Calculated properties

r2SCAN predicts that YZr$_{9}$O$_{20}$ in P1, #1 has an electrons per atom (filled shells, Y 4d) of 1.2, a band centre from the valence band top (filled shells, Y 4d) of -2.72 eV, an electrons per atom (filled shells, Zr 4d) of 1.7, a band centre from the valence band top (filled shells, Zr 4d) of -3.15 eV, an electrons per atom (filled shells, O 2p) of 4.9 and a band centre from the valence band top (filled shells, O 2p) of -2.15 eV.
r2SCAN predicts that LaAu$_{6}$In$_{2}$ in Immm, #71 has an electrons per atom (filled shells, La 5d) of 2.0, a band centre from the Fermi level (filled shells, La 5d) of -3.11 eV, an electrons per atom (filled shells, La 4f) of 0.2, a band centre from the Fermi level (filled shells, La 4f) of -2.60 eV, an electrons per atom (filled shells, Au 5d) of 9.7 and a band centre from the Fermi level (filled shells, Au 5d) of -4.58 eV.
r2SCAN+rVV10 gives InMoS$_{2}$ in P6$_{3}$/mmc, #194 an electrons per atom (filled shells, In 5s) of 1.4, a band centre from the Fermi level (filled shells, In 5s) of -4.70 eV, an electrons per atom (filled shells, In 5p) of 1.6, a band centre from the Fermi level (filled shells, In 5p) of -4.01 eV, an electrons per atom (filled shells, Mo 4d) of 5.1 and a band centre from the Fermi level (filled shells, Mo 4d) of -4.54 eV.
r2SCAN gives Sc$_{2}$CrHfS$_{6}$ in R3, #146 an electrons per atom (filled shells, Sc 3d) of 1.6, an electrons per atom (filled shells, Cr 3d) of 4.7, a band centre from the valence band top (filled shells, Cr 3d) of -2.31 eV, an electrons per atom (filled shells, Hf 5d) of 2.6, an electrons per atom (filled shells, S 3p) of 4.8 and a band centre from the valence band top (filled shells, S 3p) of -3.72 eV.
r2SCAN gives MgMnVS$_{4}$ in Imm2, #44 an electrons per atom (filled shells, Mn 3d) of 5.2, a band centre from the Fermi level (filled shells, Mn 3d) of -3.71 eV, an electrons per atom (filled shells, V 3d) of 3.6, a band centre from the Fermi level (filled shells, V 3d) of -2.01 eV, an electrons per atom (filled shells, S 3p) of 4.9 and a band centre from the Fermi level (filled shells, S 3p) of -3.46 eV.
r2SCAN gives IrGa$_{5}$ in I4/mcm, #140 an electrons per atom (filled shells, Ir 5d) of 8.0, a band centre from the Fermi level (filled shells, Ir 5d) of -3.35 eV, an electrons per atom (filled shells, Ga 4s) of 1.1, a band centre from the Fermi level (filled shells, Ga 4s) of -6.26 eV, an electrons per atom (filled shells, Ga 4p) of 2.0 and a band centre from the Fermi level (filled shells, Ga 4p) of -4.05 eV.
r2SCAN+rVV10 gives BaPt$_{2}$BiSb in P2$_{1}$/m, #11 an electrons per atom (filled shells, Bi 6p) of 3.6, a band centre from the Fermi level (filled shells, Bi 6p) of -3.40 eV, an electrons per atom (filled shells, Sb 5s) of 1.7, a band centre from the Fermi level (filled shells, Sb 5s) of -9.70 eV, an electrons per atom (filled shells, Sb 5p) of 3.6 and a band centre from the Fermi level (filled shells, Sb 5p) of -3.70 eV.
r2SCAN predicts that Sr$_{2}$BiF$_{8}$ in Immm, #71 has an electrons per atom (filled shells, Bi 6s) of 1.5, a band centre from the Fermi level (filled shells, Bi 6s) of -8.26 eV, an electrons per atom (filled shells, Bi 6p) of 0.9, a band centre from the Fermi level (filled shells, Bi 6p) of -5.08 eV, an electrons per atom (filled shells, F 2p) of 5.7 and a band centre from the Fermi level (filled shells, F 2p) of -2.87 eV.
r2SCAN predicts that Zr$_{2}$Cr$_{3}$Si in Cmcm, #63 has an electrons per atom (filled shells, Zr 4d) of 3.1, a band centre from the Fermi level (filled shells, Zr 4d) of -1.81 eV, an electrons per atom (filled shells, Cr 3d) of 5.0, a band centre from the Fermi level (filled shells, Cr 3d) of -2.01 eV, an electrons per atom (filled shells, Si 3p) of 3.2 and a band centre from the Fermi level (filled shells, Si 3p) of -3.37 eV.
r2SCAN+U predicts that RbPuBrCl$_{3}$ in C2/m, #12 has an electrons per atom (filled shells, Rb 4p) of 6.0, a band centre from the valence band top (filled shells, Rb 4p) of -10.06 eV, an electrons per atom (filled shells, Pu 6d) of 1.8, an electrons per atom (filled shells, Pu 5f) of 5.2, a band centre from the valence band top (filled shells, Pu 5f) of -0.62 eV and an electrons per atom (filled shells, Br 4p) of 5.4.
r2SCAN gives Sc$_{3}$Ni$_{11}$Ge$_{4}$ in P6$_{3}$/mmc, #194 an electrons per atom (filled shells, Sc 3d) of 1.9, a band centre from the Fermi level (filled shells, Sc 3d) of -2.35 eV, an electrons per atom (filled shells, Ni 3d) of 8.9, a band centre from the Fermi level (filled shells, Ni 3d) of -1.99 eV, an electrons per atom (filled shells, Ge 4s) of 1.4 and a band centre from the Fermi level (filled shells, Ge 4s) of -9.78 eV.
r2SCAN predicts that BaLa2(Te3O8)(TeO3)2 in C2/c has an electrons per atom (filled shells, Te 5s) of 1.3, a band centre from the valence band top (filled shells, Te 5s) of -8.07 eV, an electrons per atom (filled shells, Te 5p) of 2.0, a band centre from the valence band top (filled shells, Te 5p) of -4.09 eV, an electrons per atom (filled shells, O 2p) of 5.0 and a band centre from the valence band top (filled shells, O 2p) of -2.38 eV.